Y₃AsSe₃ (No. 221) by r²SCAN+rVV10 → density 5.11 g/cm³, energy above competing phases 83 meV/atom, cohesive energy 5.46 eV/atom
Y₁₁Al₂Ge₈ (No. 139) by DFT (r2SCAN) → density 5.41 g/cm³, energy above competing phases 20 meV/atom, cohesive energy 4.90 eV/atom, states at Fermi level 0.37 per eV per atom
BaB₂O₄ (No. 148) by r²SCAN+rVV10 → density 3.80 g/cm³, energy above competing phases 28 meV/atom, cohesive energy 6.67 eV/atom; vs measured: BaB2O4 (β, R3c): density = 3.85 g/cm³ (298 K)
Y₂Si₄N₇ (No. 1) by DFT (r2SCAN) → density 4.06 g/cm³, energy above competing phases 60 meV/atom, cohesive energy 6.10 eV/atom
CaMgBiI (No. 156) by r²SCAN+rVV10 → density 4.77 g/cm³, energy above competing phases 84 meV/atom, cohesive energy 3.05 eV/atom
V₁₁S₂₀ (No. 12) by DFT (r2SCAN) → density 2.82 g/cm³, energy above competing phases 45 meV/atom, cohesive energy 4.63 eV/atom, states at Fermi level 0.24 per eV per atom
LiNb₂S₄ (No. 12) by r²SCAN+rVV10 → density 4.24 g/cm³, energy above competing phases 96 meV/atom, cohesive energy 5.26 eV/atom, states at Fermi level 0.29 per eV per atom
Nb₁₂TlInSi₄C₆ (No. 174) by DFT (r2SCAN) → density 7.65 g/cm³, energy above competing phases 123 meV/atom, cohesive energy 6.61 eV/atom, states at Fermi level 0.40 per eV per atom
Nb₈Mo₂Co₂Pt₃ (No. 6) by DFT (r2SCAN) → density 11.25 g/cm³, energy above competing phases 75 meV/atom, cohesive energy 6.24 eV/atom, states at Fermi level 0.79 per eV per atom
KBaGaTeO₆ (No. 216) by DFT (r2SCAN) → density 6.27 g/cm³, energy above competing phases 78 meV/atom, cohesive energy 4.42 eV/atom
Nb15CrC16 (Im-3m) by DFT (r2SCAN) → density 7.62 g/cm³, energy above competing phases 22 meV/atom, cohesive energy 7.51 eV/atom, states at Fermi level 0.37 per eV per atom
MgSi₂B₁₂ (No. 57) by DFT (r2SCAN) → density 2.47 g/cm³, cohesive energy 5.77 eV/atom
CsLiBa2TiNb2O10 (P4/nmm) by DFT (r2SCAN) → density 5.71 g/cm³, energy above competing phases 21 meV/atom, cohesive energy 6.10 eV/atom
GaAlO₃ (No. 161) by DFT (r2SCAN) → density 5.32 g/cm³, energy above competing phases 15 meV/atom, cohesive energy 5.67 eV/atom
LuTe₂ (No. 12) by DFT (r2SCAN) → density 7.02 g/cm³, energy above competing phases 48 meV/atom, cohesive energy 4.20 eV/atom
LiHCO₃ (No. 14) by r²SCAN+rVV10 → density 2.32 g/cm³, energy above competing phases -16 meV/atom, cohesive energy 5.02 eV/atom
Ta₈N₁₃ (No. 25) by DFT (r2SCAN) → density 9.92 g/cm³, energy above competing phases 39 meV/atom, cohesive energy 7.23 eV/atom, states at Fermi level 0.11 per eV per atom
scheelite-type CaMoO₄ (No. 88) by DFT (r2SCAN) → density 4.27 g/cm³, energy above competing phases -186 meV/atom, cohesive energy 5.93 eV/atom; vs measured: density = 4.34 g/cm³ (powellite, average specific gravity of natural samples)
ZnBe₄Se₅ (No. 82) by DFT (r2SCAN) → density 4.53 g/cm³, energy above competing phases 10 meV/atom, cohesive energy 3.84 eV/atom
Y₂₃Ir₂₀ (No. 164) by DFT (r2SCAN) → density 10.78 g/cm³, states at Fermi level 0.24 per eV per atom
Ca5Si2O8(CO3) (P21/c) by DFT (r2SCAN) → density 3.05 g/cm³, energy above competing phases -4 meV/atom, cohesive energy 6.18 eV/atom; vs measured: density = 3.025 g/cm³ (spurrite, calculated from X-ray cell)
Li2CoSiO4 (Pmn21) by r²SCAN+U → density 3.38 g/cm³, energy above competing phases -31 meV/atom
Tl₂WO₄ (No. 5) by r²SCAN+rVV10 → density 8.29 g/cm³, energy above competing phases -10 meV/atom, cohesive energy 5.26 eV/atom; vs measured: Tl2WO4 (hexagonal): density = 7.854 g/cm³
LaGa26As27 (F-43m) by r²SCANh → density 5.28 g/cm³, energy above competing phases 58 meV/atom